Within GGA-PBEsol, the band of the O-H stretch of weakly hydrogen-bonded OH bonded to Si (one mode per cell) at the reacting site before the step Hf-O-H* + SiMe3(NMe2) → Hf-O-SiMe3* + HNMe2 (earlier: HfCl4 binds at O-H and loses Cl as HCl, then H2O replaces the grafted group's Cl with OH, releasing HCl (three times)) on hydroxylated α-cristobalite SiO2(101) (single silanols, 4.9 OH/nm²) (cell covering 1.6 square nanometres) (remark: not checked against measurements) is found to have an out-of-plane IR intensity per cell of 13 km/mol.